columbite-type SnO₂, -3% biaxial strain in the (100) plane / SCAN / absorption edge at α = 10 μm⁻¹ 4.269 eV / reflectance R at λ = 589 nm 12.20 % / refractive index at 589 nm 2.074 / 589 nm extinction coefficient 0.001 / refractive index at 193 nm 2.249 / 193 nm extinction coefficient 0.516 [observed: unstrained SnO2 (P42/mnm): refractive index = 2.1]
In₂Sc₂As₃F₃ [C2], on the lattice of Sc2In2P3F3 / evGW0@r2SCAN / absorption edge at α = 10 μm⁻¹ 1.837 eV / reflectance R at λ = 589 nm 34.70 % / refractive index at 589 nm 3.720 / 589 nm extinction coefficient 0.713 / refractive index at 193 nm 1.418 / 193 nm extinction coefficient 1.595
Ni2In-type BaF₂, at 8 GPa / TPSSh / absorption edge at α = 10 μm⁻¹ 8.494 eV / reflectance R at λ = 589 nm 6.012 % / refractive index at 589 nm 1.650 / 589 nm extinction coefficient 0.000 / refractive index at 193 nm 1.787 / 193 nm extinction coefficient 0.000 [observed: BaF2 (Fm-3m) at ambient pressure: refractive index = 1.46 (infrared optical material)]
VTaP₂O₁₀ [P4mm] / DFT (r2SCAN) / absorption edge at α = 10 μm⁻¹ 2.449 eV / reflectance R at λ = 589 nm 18.34 % / refractive index at 589 nm 2.491 / 589 nm extinction coefficient 0.117 / refractive index at 193 nm 1.971 / 193 nm extinction coefficient 1.182